DFT results

Task: estimate the DFT (r2SCAN) result for As$_{2}$CaFe in P2$_{1}$/m, monoclinic.
Answer: volume 20.1 Å³ per atom

Task: estimate the DFT (r2SCAN) result for La2Mg3Ge3 in P2/m.
Answer: density 4.67 g/cm³, energy above competing phases 16 meV/atom, cohesive energy 3.77 eV/atom and states at Fermi level 0.17 per eV per atom

Q: What does HSE06+D3 give for VSb2Se7 in P-1?
A: The net magnetic moment is 0.00 μB per atom.

Q: What does DFT (r2SCAN) give for O$_{4}$ThV in I4$_{1}$/amd, tetragonal?
A: The largest atomic moment is 0.71 μB, the magnetisation is 0.00 T and the lead of parallel spins over the best other order is -5 meV per magnetic atom.

Q: What does r²SCAN+rVV10 give for CdSnSr in P6$_{3}$mc, hexagonal?
A: The bulk modulus is 44 GPa.

Q: What does r²SCANh give for AsCoO$_{4}$ in I4$_{1}$md, tetragonal?
A: The net magnetic moment is 0.00 μB per atom.

Task: estimate the r²SCAN+DMFT at 600 K, paramagnetic result for LaNb$_{2}$O$_{6}$ in C2/m, monoclinic.
Answer: mass enhancement by DMFT 1.11, electronic heat capacity coefficient γ by DMFT, per formula unit 1.8 mJ/(mol K²), largest instantaneous local moment along one axis by DMFT 1.39 μB, paramagnet's largest lasting local moment along one axis by DMFT 0.05 μB and paramagnet's gap by DMFT 0.0 eV

Task: estimate the DFT (r2SCAN) result for NiPd in P4/nmm, tetragonal.
Answer: largest atomic moment 0.91 μB, magnetisation 0.47 T, size of the spin polarisation at Fermi level 53 % and lead of parallel spins over the best other order 9 meV per magnetic atom